Computed values

rev-vdW-DF2 gives atomic F adsorbed on Si-terminated MnP-type RhSi(011) (axes b < a < c) precovered with 7.6 F per nm² (slab cell with a surface area of 1.58 nm²) (remark: the surface itself rearranges; the layer rearranges into a higher form than its reference, and a lower one may exist; an adsorbed state may be short-lived; the search may have missed a lower arrangement of the layer) a minimum adsorbate–surface F–Si distance of 1.61 Å.
HSE06 gives vanadium (V, which isn't a vacancy) on Ti's site in rutile TiO2 (space group P42/mnm) (charge -1, spin 1, about D2h symmetry, nucleus: Ti with 6 O at 1.92 to 2.02 Å, 3.54 Å from the atom with the most spin, mean of 4 alike) (remark: not checked against measurements) a nuclear quadrupole coupling constant CQ of ⁴⁷Ti of -14.4 MHz and an EFG asymmetry parameter η of 0.27.
r2SCAN predicts that the (In(Ga) + Beᵢ) complex in hexagonal gallium nitride (charge +2, Cs symmetry, local vibrational mode: the highest of 5, mainly a stretch of N-Be) has a fractional contribution of the defect's beryllium atom to the kinetic energy of the mode of 0.65, a normalized kinetic energy distribution (KED) weight in the mode for a neighboring N atom 1.63 Å away from the defect's Be of 0.26 and an angle between the c axis and the displacement of the defect Be atom of 90 degrees.
optB88-vdW on rev-vdW-DF2 geometries predicts that an ordered monolayer of the phosphonic acid C6H7O3P (R-PO(OH)2 → RPO3H* + H*, R = phenyl, H* on a surface anion) on bare tetragonal SrTiO3(001), SrO-ended (2.2 molecules/nm², 2 per cell) (remark: not checked against measurements; protons moved, so the layer isn't quite the equation's product; includes a rearrangement of the surface) has a monolayer formation energy per molecule from the uncoated substrate and the vapor (negative values favorable) of -3.84 eV.
optB86b-vdW gives an antiparallel bilayer of GaSe-type InS on ZrSe2 in AbC CbbC stacking (stacking notation starts at the bottom, capitals mark anions, common in-plane lattice imposed on the layers) (remark: not checked against measurements) a ΔV (top vacuum − bottom vacuum) of 89.3 mV.
PW6B95-D3(BJ)//ωB97X-D3(BJ) gives the ligand redistribution PtF₆(g) + SiH₂Cl₂(g) → PtHF₅(g) + SiHCl₂F(g) (remark: not checked against measurements; a species has a lower, rearranged form; strong spin-orbit coupling is left out) a ΔH of reaction at 298 K of -244.2 kJ/mol.
r2SCAN gives indium arsenide (InAs) (space group F-43m, No. 216) (under (111)[-1-12] shear, all other stress components relaxed) a true shear stress at a shear strain of 21% of 5.58 GPa, a true shear stress at a shear strain of 24.5% of 6.24 GPa, a true shear stress at a shear strain of 28% of 6.77 GPa, a true shear stress at a shear strain of 31.5% of 6.96 GPa, a true shear stress at a shear strain of 35% of 6.90 GPa and a true shear stress at a shear strain of 38.5% of 6.41 GPa.
CCSD(T)//ωB97X-D3(BJ) gives the SnCl₃⁺ + NCO + 2e⁻ channel in electron ionization of gas-phase SnCl₃(NCO) (remark: not checked against measurements) a minimum energy thermochemically required for the reaction at 0 K of 12.25 eV.
HISS predicts that Cu(La) in hexagonal lanthanum oxide (spin-polarized, total moment 1 μB at charge state -1 and 0 μB at charge state -2) (remark: it has rearranged away from the named sites; such values missed their lab check) has a vertical transition energy for radiative electron capture, initial charge state -1 of 0.65 eV and a vertical defect-to-conduction-band transition energy, initial charge -2 of 4.65 eV.
PBE0-D3(BJ) on r2SCAN+rVV10 geometries predicts that the reaction Mg-O + NH3 → Mg-NH2 + H-O of one molecule with one Mg-O bond in non-crystalline CaMgSi₂O₆ (at one 2.19 Å bond picked as typical, with the attacked Mg bonded to 6 O, and the leaving O to 1 Si, 2 Mg and 1 Ca at angles of 93°, 113° and 138° to the bond) (remark: barely checked against measurements; a learned potential made the glass; other bonds change too; probably about 0.2 eV too low, to judge by coupled cluster on molecules; the search is unsure in glasses with a metal) has a transition-state energy relative to the gas-phase molecule and pristine glass of 1.65 eV.
RPBE predicts that a single Pt adatom at a close-packed step of Ag(100) (remark: the same calculation in r2SCAN+rVV10 missed its lab check on barriers; the adatom is metastable, as it's lower once it enters or rearranges the surface) has an upper-terrace diffusion barrier (hopping) of 0.945 eV, a barrier to adatom hopping along the ascending step edge, on the lower terrace side of 0.492 eV, a step-descent barrier by hopping, from the upper step edge of 1.199 eV, an excess energy of the hop-down transition state over the terrace-hop transition state of 0.253 eV, an energy barrier for an adatom at the upper step edge to descend by exchange with a step-edge atom of 0.310 eV and an additional step-edge barrier for exchange descent, taken as descent saddle energy minus terrace saddle energy of -0.636 eV.
HSE06 predicts that F on O's site next to Y on Zr's site in monoclinic ZrO2 (space group P21/c) (charge +1, spin 1/2, on the O site with 3 Zr at a mean 2.09 Å, about C1 symmetry, nucleus: F with 2 Zr at 2.13 to 2.29 Å and 1 Y at 2.23 Å, part of the defect, 2.82 Å from the atom with the most spin) has a spin density integrated over the atom's Voronoi cell of 0.002 electrons and a p-projected spin magnetization within the atom's PAW sphere of 0.002 electrons.
r2SCAN ΔSCF on r2SCAN+rVV10 geometries gives a surface O atom (bonded to H and Hf, and to Hf of the adsorbate; accepting an H bond from O; level with the adsorbate-free surface's top heavy atom) beside intact adsorbed HfCl4 on hydroxylated m-HfO₂(-111) surface with terminal OH, bridging OH and H₂O coverages of 2.3, 2.3 and 2.3 nm⁻² (surface coverage 0.76 nm⁻²) (remark: its lab check passed, but had no case like this; a bond of the surface opens) a BE(O 1s) relative to E_vac of the surface prior to adsorption (single-line experimental calibration) of 536.81 eV, an EB(O 1s) − EB(substrate O 1s) of 2.08 eV, an O 1s BE shift from the substrate line (initial-state part only) of 1.06 eV and an O 1s XPS shift due to final-state effects, measured from the substrate's own peak of 1.02 eV.
PBEsol + Kubo-Greenwood predicts that randomly placed interstitial C atoms in dinickel silicide (Ni₂Si) (space group Pnma, No. 62) (concentration of 6.2 per 100 host sites, no thermal vibrations, isotropic average) (remark: not checked against measurements) has a residual electrical resistivity of 73.1 uOhm cm and a residual resistivity per unit defect concentration of 12 μΩ cm per % of sites.
r2SCAN gives the (N(O) + Hᵢ) complex in rhombohedral lanthanum aluminate (space group R-3c, No. 167) (charge 0, C1 symmetry, local vibrational mode: the highest of 2, mainly a stretch of N-H) a mode frequency (harmonic) of 3575 cm-1, a wavenumber ν̃ in the harmonic approximation for ²H on the defect's H site of 2605 cm-1 and a harmonic frequency ω with nitrogen-15 substituted for the defect's nitrogen-14 atom of 3567 cm-1.
r2SCAN gives an O vacancy holding one H (charge 0; as H on metal; the missing O was bonded to 3 Ga; nearest metals Ga at 2.0 Å, Ga at 2.0 Å, Ga at 2.1 Å, Ga at 3.2 Å and Ga at 3.4 Å) in amorphous oxide of Ga and Zn in the atomic ratio 5:1 (remark: not checked against measurements; a learned potential made the glass; it may ionize in a larger cell; this form is never the stable one in HSE06) a standard deviation of the full EPR spectrum due to In, Ga and H hyperfine splittings of 166.6 mT, a square root of the second central moment of the full EPR spectrum due to In, Ga and H hyperfine interactions without the nucleus contributing most of 15.6 mT and a participation ratio (PR) of the spin density as a fraction of a roughly 170-atom cell of 0.023.
PBEsol on HSE06 geometries gives the (W(Hf) + Y(Hf)) complex in ordered Hf₀.₅Zr₀.₅O₂ (space group Pc, No. 7) (polar orthorhombic phase, Hf and Zr in alternate (001) planes, charge 0, spin 1/2, about C1 symmetry, nucleus: Zr with 7 O at 2.02 to 2.27 Å, 3.41 Å from the atom with the most spin) (remark: hardly checked against measurements for such a metal; the isotropic part lacks core polarization) a Zr-91 spin-dipolar hyperfine constant A_dip (A∥ = A_iso + 2A_dip) of -0.86 MHz.
ωB97X-D3(BJ) predicts that the saddle point for the gas-phase Nb(CH₃)₃Cl₂ + Zn(C₂H₅)₂ → Nb(C₂H₅)(CH₃)₂Cl₂ + Zn(C₂H₅)(CH₃) ligand-exchange reaction (singlet PES) has a d(Nb–C) of the breaking bond of 2.27 Å, a Mayer bond order for the Nb-C bond being cleaved of 0.87, a d(Zn–C) of the breaking bond of 2.26 Å, a Mayer bond order for the Zn-C bond being cleaved of 0.28, an interatomic distance R(Nb-C) of the incipient bond of 2.33 Å and a forming-bond Nb-C Mayer BO of 0.79.
PBEsol predicts that an O vacancy in a stack of amorphous Al2O3 between TiN(001) electrodes (2.0 Å from the electrode's outer plane at interface 2, at a site bonded to 2 Al + 1 Ti, 8.6×10¹³ per cm²) (remark: one site in one model; not checked against measurements) has a ΔE for O scavenging from this site into an inner N site of the electrode, displaced N towards or into the interface (negative if favourable) of 5.32 eV.
r2SCAN gives an isolated Mg atom dissolved in a-SiOₓ of composition x = 1.75 (+2 charge state, Fermi level at the middle of the gap, averaged over supercells using the most stable site in each) (remark: not checked against measurements; the glass is a bond-switching model) a formation energy in the Mg-rich limit (bulk Mg reference) of 1.29 eV and an E_sol vs. isolated Mg atom of -0.42 eV.
r2SCAN ΔSCF gives an O atom (neighbours In at 2.11 Å (which has 5 O), In at 2.21 Å (6 O), In at 2.36 Å (6 O), In at 2.45 Å (4 O); 3.62 Å from the defect) at an O vacancy holding one H (charge -1; as H on metal; the missing O was bonded to 1 In and 2 Ga; nearest metals Ga at 1.6 Å, In at 1.7 Å, Ga at 2.1 Å, In at 3.5 Å and In at 3.6 Å) in amorphous 4:1:1 indium-gallium-zinc oxide (remark: not checked against measurements; a learned potential made the glass; it may ionize in a larger cell; metals trap two of the electrons, and in HSE06 such forms are almost never as stable as charge +1; without the cell's charged background, about 0.2 eV higher per unit of positive charge) an O 1s binding energy relative to the average for oxygen in the defect-free film of -0.44 eV.
r2SCAN gives La migration by the vacancy mechanism in RuAl (space group Pm-3m) (starting from La on Ru's site and a vacancy of Ru, whose lowest pair has La moved to Al's site) (remark: this method missed its lab check; an upper bound) an activation energy for diffusion with a frozen-in vacancy concentration of 1.91 eV.
r2SCAN ΔSCF predicts that Mg on Cu's site next to a vacancy of Cu in Cu2O (space group Pn-3m) (charge 0, atom: Mg with 4 O at 1.99 to 2.00 Å, part of the defect) (remark: such values missed their lab check, which had only other elements; the frozen core may make Mg's shifts 10 to 20% too large) has a Mg 2p XPS chemical shift vs. Mg on the Cu site (q = +1) of -0.84 eV, an initial-state Mg 2p binding-energy shift with respect to the Mg_Cu defect with charge +1 of -0.86 eV and a Mg 2p XPS shift due to final-state effects (referenced to magnesium substituting for copper in the +1 charge state) of 0.02 eV.
r2SCAN with half a core hole gives an O atom (of a hydroxyl; neighbours Zn at 2.02 Å (which has 4 O), In at 2.19 Å (6 O), In at 2.35 Å (6 O); H at 0.990 Å; 0.99 Å from the defect) at interstitial H (charge +1; as a hydroxyl; nearest metals Zn at 2.3 Å, In at 2.6 Å, In at 2.6 Å, In at 2.6 Å and In at 3.0 Å) in amorphous 3:1:1 indium-gallium-zinc oxide (1 eV broadening, energies calibrated against the measured ZnO peak) (remark: not checked against measurements; a learned potential made the glass; the structure isn't a minimum in HSE06; includes a lasting rearrangement of the glass) an O K-edge absorption cross section at the 1st of 2 peaks of 0.99 Mb and a X-ray absorption cross-section σ at the 2nd of 2 O K-edge peaks of 1.24 Mb.